First-principles data

According to PBEsol ΔSCF on r2SCAN+rVV10 geometries, a C atom (in C5H10O2; bonded to 3 H and C; one of 3 alike) of reacted tBuCOOH (turned into C6H13O2 (with CH3 from the slab, on Si)) on amorphous SiO2 surface with Si-CH3 species at an areal density of 4.1 nm⁻² (adsorbed at a surface density of 0.69 × 10¹⁴ per cm²) (remark: its lab check passed, but had no case like this; one small patch, and a learned potential made the glass; other products may be lower) has a core-level C 1s binding energy (from the vacuum level of the adsorbate-free surface, calibrated to one measured line) of 289.44 eV. At the r2SCAN ΔSCF on r2SCAN+rVV10 geometries level, a C atom (in C14H16Ru; bonded to 2 C and Ru, and to 2 Ru of the surface) of reacted Ru(EtCp)2 (split into C14H16Ru (on Ru) and 2 × H (on Ru)) on bare Ru(0001) (coverage 0.99 per nm²) (remark: its lab check passed, but had no case like this; other products may be lower) shows a core-level C 1s binding energy (from the Fermi level, calibrated to one measured line) of 284.26 eV.